At the HSE06 on r2SCAN geometries level, an O atom (bonded to 2 In, 1 Ga and 1 Zn; 3.62 Å from the defect) at interstitial H (charge +1; as a hydroxyl; nearest metals Zn at 2.5 Å, In at 2.6 Å, Ga at 2.9 Å, Zn at 2.9 Å and Zn at 3.1 Å) in a-InGaZnO<sub>4</sub> model prepared by cooling at 3 K/ps (remark: such values missed their lab check; a learned potential made the glass; includes a lasting rearrangement of the glass) shows a nuclear quadrupole coupling constant C_Q of ¹⁷O of 2.72 MHz.